Computed values

With r²SCAN+rVV10 with HSE06 band edges, we obtain for orthorhombic Bi$_2$O$_2$S(110)/vacancy-ordered double perovskite Cs$_2$ZrCl$_6$(111) a valence band offset ΔE$_v$ (positive if lower in Cs$_2$ZrCl$_6$) of 2.42 eV.
With r²SCAN+rVV10 with HSE06 band edges, we obtain for a hexagonal Ti(0001)/rhombohedral InSe(0001) Schottky contact (remark: this method failed a lab check: a barrier's change between two metals on one substrate) a φ$_{Bn}$ of 0.82 eV and a φ$_{Bp}$ of 0.30 eV.
Calculations on the CaSn–amorphous HfO$_2$ interface with r²SCAN with HSE06 band edges (remark: a learned potential made the glass; doubtful) yield a φ$_{Bp}$ of 4.573 eV.
With r2SCAN, we obtain for an Y$_5$Si$_3$/Si(100) Schottky contact, with segregated Mo an interfacial energy per unit area (γ$_{int}$) of 0.46 J/m2.